tetragonal AuAgIn4 (No. 123), neutral Au vacancy (V_Au), 24-atom cell by r2SCAN → near-Fermi-level density of states (DOS, window half-width ≈ 0.4 eV) 0.362 states/eV per atom
W2Si3C5 (Imm2) by LDA → near-Fermi-level density of states (DOS, window half-width ≈ 0.4 eV) 0.355 states/eV per atom
cubic FeSi (No. 221), Bi on the Si site (Bi_Si), 1 in 16 by r²SCAN+SOC (remark: doubtful: the average over energy may be far from the value at the Fermi level itself, and can even change the other way) → near-Fermi-level density of states (DOS, window half-width ≈ 0.4 eV) 0.647 states/eV per atom
trigonal Hf2Zr2NbS10 (No. 164), neutral S vacancy (V_S) (site 3 of 5), 45-atom cell by r²SCAN+D3(BJ) → near-Fermi-level density of states (DOS, window half-width ≈ 0.4 eV) 0.363 states/eV per atom